Formula, System, Method, Remark, Result
Ba-substituted perovskite SrTiO3 (3 Ba on Sr sites per 4 formula units), "lowest arrangement found, (001) film at +3% biaxial strain, space group Pmm2, pseudocubic axes a ≤ b, single domain at 0 K and fixed strain", LDA, "the same calculation in r2SCAN+rVV10 missed its lab check; for one orientation of the dopants; the cell is polar, so this may be a frozen ferroelectric's response; omits the quantum motion that keeps real SrTiO3 non-polar", permittivity between fields of ±1 MV/cm (normal to the film) 63.0; polarization induced by 1 MV/cm (normal to the film) 5.49 μC/cm²; energy density stored at 1 MV/cm (normal to the film) 2.71 J/cm³
a (110) superlattice of rock-salt SrO and BaO, "1 and 1 cation planes in turn, stress-free, space group P4mm, pseudocubic axes a ≤ b, single domain at 0 K and fixed strain", LDA, "not checked against measurements; functionals disagree on how polar it is; the cell is polar, so this may be a frozen ferroelectric's response", permittivity between fields of ±1 MV/cm (normal to the layers) 38.7; polarization induced by 1 MV/cm (normal to the layers) 3.34 μC/cm²; energy density stored at 1 MV/cm (normal to the layers) 1.66 J/cm³
rutile TiO2, "(111) film at 0% biaxial strain, space group P42/mnm, the ideal rutile cell's axes a ≤ b, single domain at 0 K and fixed strain", LDA, the same calculation in r2SCAN+rVV10 missed its lab check; undoped rutile TiO2 comes out much too soft, permittivity between fields of ±1 MV/cm (normal to the film) 220; polarization induced by 1 MV/cm (normal to the film) 19.42 μC/cm²; energy density stored at 1 MV/cm (normal to the film) 8.72 J/cm³
superlattice of alternating rutile TiO2 and ZrO2 layers in the (110) orientation, "3 and 1 cation planes in turn, stress-free, space group Pm, the ideal rutile cell's axes a ≤ b, single domain at 0 K and fixed strain", r2SCAN+rVV10 with PBEsol's Born charges and ε∞, "this method missed its lab check; the rutile cell can't hold a distortion that may lower it; functionals give different space groups; the cell is polar, so this may be a frozen ferroelectric's response; undoped rutile TiO2 comes out much too soft", permittivity between fields of ±1 MV/cm (normal to the layers) 100; polarization induced by 1 MV/cm (normal to the layers) 8.78 μC/cm²; energy density stored at 1 MV/cm (normal to the layers) 4.21 J/cm³
Mg/Nb-substituted SrTiO3 in the perovskite structure (1 Ti-site Mg and 2 Ti-site Nb per 4 f.u.), "0 K clamped monodomain response, lowest-energy atomic arrangement found, zero-stress geometry in P1, axes a_pc ≤ b_pc ≤ c_pc", LDA, "the same calculation in r2SCAN+rVV10 missed its lab check; functionals disagree on how polar it is; the cell is polar, so this may be a frozen ferroelectric's response; omits the quantum motion that keeps real SrTiO3 non-polar", "permittivity between fields of ±1 MV/cm (along a) 116; polarization induced by 1 MV/cm (along a, in the stiffer sense) 10.03 μC/cm²; energy density stored at 1 MV/cm (along a, in the stiffer sense) 3.79 J/cm³; polarization induced by 1 MV/cm (along a, in the softer sense) 10.32 μC/cm²; energy density stored at 1 MV/cm (along a, in the softer sense) 4.00 J/cm³"
perovskite-phase NaTaO3, "(001) thin film at a biaxial misfit strain of -2%, Pnma symmetry, a ≤ b in pseudocubic notation, single-domain state at 0 K, mechanically clamped", r2SCAN+rVV10 with PBEsol's Born charges and ε∞, this method missed its lab check; the soft mode is very sensitive to the pseudopotentials, permittivity between fields of ±1 MV/cm (normal to the film) 189; polarization induced by 1 MV/cm (normal to the film) 16.64 μC/cm²; energy density stored at 1 MV/cm (normal to the film) 5.59 J/cm³
Ba-substituted perovskite SrTiO3 (4 Ba on Sr sites per 8 formula units), "one quasi-random cell, (001) film at +3% biaxial strain, space group Ama2, pseudocubic axes a ≤ b, single domain at 0 K and fixed strain", LDA, "the same calculation in r2SCAN+rVV10 missed its lab check; for one orientation of the dopants; the cell is polar, so this may be a frozen ferroelectric's response; omits the quantum motion that keeps real SrTiO3 non-polar", permittivity between fields of ±1 MV/cm (normal to the film) 61.6; polarization induced by 1 MV/cm (normal to the film) 5.36 μC/cm²; energy density stored at 1 MV/cm (normal to the film) 2.66 J/cm³
a (101) superlattice of rutile TiO2 and HfO2, "2 and 1 cation planes in turn, stress-free, space group P21/c, the ideal rutile cell's axes, single domain at 0 K and fixed strain", LDA, the same calculation in r2SCAN+rVV10 missed its lab check; the rutile cell can't hold a distortion that may lower it; undoped rutile TiO2 comes out much too soft, permittivity between fields of ±1 MV/cm (normal to the layers) 81.1; polarization induced by 1 MV/cm (normal to the layers) 7.09 μC/cm²; energy density stored at 1 MV/cm (normal to the layers) 3.53 J/cm³
"(Mg, W) co-doped rutile TiO2 with 1 Mg and 1 W on Ti sites in 8 formula units", "most stable configuration found, fully relaxed cell, P1 symmetry, parent rutile axes a ≤ b, monodomain response at 0 K and fixed strain", r2SCAN+rVV10 with PBEsol's Born charges and ε∞, "this method missed its lab check; seems to include a switch that may be irreversible; the cell is polar, so this may be a frozen ferroelectric's response; undoped rutile TiO2 comes out much too soft", "permittivity between fields of ±1 MV/cm (along b) 150; polarization induced by 1 MV/cm (along b, in the stiffer sense) 9.07 μC/cm²; energy density stored at 1 MV/cm (along b, in the stiffer sense) 4.62 J/cm³; polarization induced by 1 MV/cm (along b, in the softer sense) 17.26 μC/cm²; energy density stored at 1 MV/cm (along b, in the softer sense) 3.67 J/cm³"
perovskite BaTiO3 with 1 Mg for Ti and 2 Ta for Ti in 8 formula units, "lowest arrangement found, stress-free, space group Cm, pseudocubic axes a ≤ b ≤ c, single domain at 0 K and fixed strain", LDA, "the same calculation in r2SCAN+rVV10 missed its lab check; the cell is polar, so this may be a frozen ferroelectric's response", "permittivity between fields of ±1 MV/cm (along c) 59.8; polarization induced by 1 MV/cm (along c, in the stiffer sense) 4.91 μC/cm²; energy density stored at 1 MV/cm (along c, in the stiffer sense) 2.38 J/cm³; polarization induced by 1 MV/cm (along c, in the softer sense) 5.51 μC/cm²; energy density stored at 1 MV/cm (along c, in the softer sense) 2.76 J/cm³"
a (100) superlattice of rutile TiO2 and GeO2, "2 and 1 cation planes in turn, stress-free, space group Pnnm, the ideal rutile cell's axes, single domain at 0 K and fixed strain", GGA-PBEsol, the same calculation in r2SCAN+rVV10 missed its lab check; undoped rutile TiO2 comes out much too soft, permittivity between fields of ±1 MV/cm (normal to the layers) 39.7; polarization induced by 1 MV/cm (normal to the layers) 3.42 μC/cm²; energy density stored at 1 MV/cm (normal to the layers) 1.70 J/cm³
Bi-substituted anatase TiO2 with 2 Bi on the Ti sublattice and 1 vacancy on the O sublattice per 16 f.u., "energetically most favorable arrangement found, stress-free cell (P-1), referred to ideal anatase axes with a ≤ b, mechanically clamped single-domain response at 0 K", LDA, the same calculation in r2SCAN+rVV10 missed its lab check; the anatase cell is partly reconstructed, permittivity between fields of ±1 MV/cm (along b) 55.4; polarization induced by 1 MV/cm (along b) 4.82 μC/cm²; energy density stored at 1 MV/cm (along b) 2.64 J/cm³